DFT results

At the hybrid DFT (HSE06) level, Cu on the Ge site in rutile germanium dioxide (charge 0, spin 3/2, about Cs symmetry, nucleus: Cu with 6 O at 1.90 to 1.98 Å, part of the defect and with the most spin) (remark: transition-metal guests' couplings missed their lab check; much of the isotropic part may be the PAW potential's error; the orbital term is left out, and may be large) shows an A_iso(⁶³Cu) of -199 MHz. According to PBEsol on HSE06 geometries, Cu on Hf's site in HfSiO4 (I41/amd) (charge 0, spin 3/2, about Cs symmetry, nucleus: Cu with 6 O at 1.98 to 2.18 Å, part of the defect and with the most spin) (remark: transition-metal guests' couplings missed their lab check; a lower, rearranged state exists; the ground state is unsure; much of the isotropic part may be the PAW potential's error; the orbital term is left out, and may be large) has an A_iso(⁶³Cu) of -111 MHz.